Simulation summary

Task: estimate the SevenNet-0 (machine-learned potential) result for Mg2Y2Pd8Sn3Pb (Cm).
Answer: transverse elastic wave velocity in the polycrystal 1.304 km/s and Debye temperature ΘD from the average sound velocity 165.5 K

Q: What does HSE12 give for Sc8P3Te3S (R-3m)?
A: The D(E) averaged from about 0.4 eV below to about 0.4 eV above EF is 0.345 states/eV per atom.